First-principles data

RuPtCuAl in F-43m | PBEsol | electronic DOS in a window of about ±0.2 eV centered on the Fermi energy: 0.931 states/eV per atom | ⟨v_F⟩: 3.330 10⁵ m/s | Voigt–Reuss–Hill shear modulus: 93.87 GPa | isotropic Young's modulus in the Voigt–Reuss–Hill (VRH) scheme: 247.2 GPa | elastic stiffness coefficient c11: 297.2 GPa | elastic stiffness coefficient c12: 188.7 GPa
MoP in P-6m2, +1.5% biaxial strain in the (11-20) plane | LDA | electronic DOS in a window of about ±0.2 eV centered on the Fermi energy: 0.381 states/eV per atom | ⟨v_F⟩: 6.358 10⁵ m/s | total energy per atom referenced to zero strain: 9.782 meV per atom | mean biaxial stress (tension positive): 7.379 GPa
Ni8Sn in I4/mmm | HSE03 (remark: doubtful: it relaxed to a cell whose proportions differ from the given one's by over 8%) | electronic DOS in a window of about ±0.2 eV centered on the Fermi energy: 0.371 states/eV per atom | spin polarization around the Fermi energy: -28.32 % | maximum atom-resolved spin moment: 0.825 μB
Zr2PtCuAl4 in Amm2 | LDA | electronic DOS in a window of about ±0.2 eV centered on the Fermi energy: 0.564 states/eV per atom
Fe3Pt3Sb2As in P-6, in the unit cell of Fe3Ni3Sb2As | PBEsol+SOC | electronic DOS in a window of about ±0.2 eV centered on the Fermi energy: 0.734 states/eV per atom | maximum atom-resolved spin moment: 2.289 μB | highest atom-resolved orbital moment m_L in absolute value: 0.049 μB
Ta2NbSi in Ama2, (010) plane strained biaxially by +1% | HSE03+SOC | electronic DOS in a window of about ±0.2 eV centered on the Fermi energy: 0.836 states/eV per atom | total energy per atom referenced to zero strain: 2.944 meV per atom | mean biaxial stress (tension positive): 2.917 GPa
MnFe2Co3 in P4/mmm | r2SCAN+rVV10 | electronic DOS in a window of about ±0.2 eV centered on the Fermi energy: 0.180 states/eV per atom | spin polarization around the Fermi energy: 62.34 % | maximum atom-resolved spin moment: 3.363 μB
Ti2ZrVGe2 in P-4m2, -0.5% biaxial strain in the (001) plane | SG4 | electronic DOS in a window of about ±0.2 eV centered on the Fermi energy: 0.852 states/eV per atom | total energy per atom referenced to zero strain: 0.721 meV per atom | mean biaxial stress (tension positive): -1.312 GPa
Zr2Nb2Zn in I4/mmm | TASK | electronic DOS in a window of about ±0.2 eV centered on the Fermi energy: 0.959 states/eV per atom
B1 InAs, (001) plane strained biaxially by +2% | r2SCAN+SOC | electronic DOS in a window of about ±0.2 eV centered on the Fermi energy: 0.564 states/eV per atom | ⟨v_F⟩: 7.474 10⁵ m/s | total energy per atom referenced to zero strain: 9.347 meV per atom | mean biaxial stress (tension positive): 3.016 GPa
Si2Se3S in Fmm2 | r2SCAN (remark: doubtful: it relaxed to a cell whose proportions differ from the given one's by over 8%) | electronic DOS in a window of about ±0.2 eV centered on the Fermi energy: 0.330 states/eV per atom
Ni2Ga2Al in P-3m1, (0001) plane strained biaxially by +1% | r2SCAN | electronic DOS in a window of about ±0.2 eV centered on the Fermi energy: 0.252 states/eV per atom | mean biaxial stress (tension positive): 3.072 GPa
Pt2Si in I4/mmm | r2SCAN | electronic DOS in a window of about ±0.2 eV centered on the Fermi energy: 0.237 states/eV per atom | ⟨v_F⟩: 11.16 10⁵ m/s
VTi2SiC4 in P3m1, on the lattice of TaTi2SiC4 | PBEsol | electronic DOS in a window of about ±0.2 eV centered on the Fermi energy: 0.369 states/eV per atom
Cu6SnGe in P-6m2 | HSE06 | electronic DOS in a window of about ±0.2 eV centered on the Fermi energy: 0.227 states/eV per atom
LaNiCuGa in R3m | HSE03 | electronic DOS in a window of about ±0.2 eV centered on the Fermi energy: 0.624 states/eV per atom | ⟨v_F⟩: 4.340 10⁵ m/s | Voigt–Reuss–Hill shear modulus: 32.56 GPa | isotropic Young's modulus in the Voigt–Reuss–Hill (VRH) scheme: 86.03 GPa | elastic stiffness coefficient c11: 147.4 GPa | elastic stiffness coefficient c12: 70.25 GPa